First-principles data

## AcCr3(BO3)4 [R32]
r2SCAN+U results
hole effective density of states (Nv) at 300 K: 3.9e+20 cm^-3
valence-band separation E_v1 − E_v2 within the VBM spin channel: 0.03 eV
energy separation between the spin-up and spin-down valence-band maxima: 0.20 eV

## Cs2InTiBr6 [C2/m]
r2SCAN+U+rVV10 results
hole effective density of states (Nv) at 300 K: 1.6e+20 cm^-3
valence-band separation E_v1 − E_v2 within the VBM spin channel: 0.00 eV
energy separation between the spin-up and spin-down valence-band maxima: 0.00 eV

## TiV3O8 [Cc]
r2SCAN+U results
hole effective density of states (Nv) at 300 K: 2.3e+20 cm^-3
valence-band separation E_v1 − E_v2 within the VBM spin channel: 0.00 eV
energy separation between the spin-up and spin-down valence-band maxima: 2.20 eV

## potassium lead hexanitronickelate(II) [Fm-3]
r2SCAN+U results
hole effective density of states (Nv) at 300 K: 1.1e+20 cm^-3
valence-band separation E_v1 − E_v2 within the VBM spin channel: 0.17 eV
energy separation between the spin-up and spin-down valence-band maxima: 0.61 eV

## AuNp(PO4)2 [P-1]
DFT-r2SCAN results
hole effective density of states (Nv) at 300 K: 2e+21 cm^-3
valence-band separation E_v1 − E_v2 within the VBM spin channel: 0.00 eV
energy separation between the spin-up and spin-down valence-band maxima: 0.02 eV

## ordered Cs0.5Rb0.5OsO4 [C2/m]
r2SCAN+rVV10 results
hole effective density of states (Nv) at 300 K: 6.6e+20 cm^-3
valence-band separation E_v1 − E_v2 within the VBM spin channel: 0.00 eV

## EuHI [P4/nmm]
r2SCAN+rVV10 results
hole effective density of states (Nv) at 300 K: 3.8e+21 cm^-3
valence-band separation E_v1 − E_v2 within the VBM spin channel: 0.00 eV
energy separation between the spin-up and spin-down valence-band maxima: 2.30 eV

## BaCoCr2O8 [C2/m]
r2SCAN+U results
hole effective density of states (Nv) at 300 K: 7.6e+19 cm^-3
valence-band separation E_v1 − E_v2 within the VBM spin channel: 0.22 eV
energy separation between the spin-up and spin-down valence-band maxima: 0.65 eV

## Li4Y3PuTe8 [R-3m]
r2SCAN+rVV10 results
hole effective density of states (Nv) at 300 K: 5.1e+18 cm^-3
valence-band separation E_v1 − E_v2 within the VBM spin channel: 0.19 eV
energy separation between the spin-up and spin-down valence-band maxima: 0.37 eV

## AgFeF5 [C2/c]
r2SCAN+U results
hole effective density of states (Nv) at 300 K: 6.8e+19 cm^-3
valence-band separation E_v1 − E_v2 within the VBM spin channel: 0.31 eV
energy separation between the spin-up and spin-down valence-band maxima: 0.19 eV

## CsLiPuS3 [P21/m]
r2SCAN+rVV10 results
hole effective density of states (Nv) at 300 K: 1.1e+20 cm^-3
valence-band separation E_v1 − E_v2 within the VBM spin channel: 0.01 eV
energy separation between the spin-up and spin-down valence-band maxima: 0.56 eV

## Tl3TiF6 [Immm]
r2SCAN+U results
hole effective density of states (Nv) at 300 K: 1.4e+21 cm^-3
valence-band separation E_v1 − E_v2 within the VBM spin channel: 2.80 eV
energy separation between the spin-up and spin-down valence-band maxima: 2.88 eV